AlNTi2 (P63/mmc), boron trapped by the nitrogen vacancy, B adjacent to 6 Ti
functional: RPBE on rescaled r²SCAN geometries
remark: not checked against measurements
interstitial B–vacancy binding energy without zero-point correction (positive = attractive): 2.84 eV
B–vacancy binding energy (relative to interstitial B, positive for attraction, with r2SCAN ZPE correction): 2.79 eV

Al2Pt (Fm-3m), boron trapped by the platinum vacancy, B adjacent to 8 Al
functional: r²SCAN+rVV10 on rescaled r²SCAN geometries
remark: not checked against measurements; the lowest interstitial has a host atom off its site, which may take a high barrier to reach; in the undisturbed crystal it would dissolve less, bind to vacancies much more strongly and perhaps move faster
interstitial B–vacancy binding energy without zero-point correction (positive = attractive): 2.57 eV
B–vacancy binding energy (relative to interstitial B, positive for attraction, with r2SCAN ZPE correction): 2.57 eV

TaSi2 (P6222), B trapped at a vacancy of Si, B next to 7 Si and 5 Ta
functional: r2SCAN meta-GGA
remark: not checked against measurements
interstitial B–vacancy binding energy without zero-point correction (positive = attractive): 2.13 eV
vacancy trapping energy of interstitial boron with zero-point correction (positive when trapping is favorable): 2.19 eV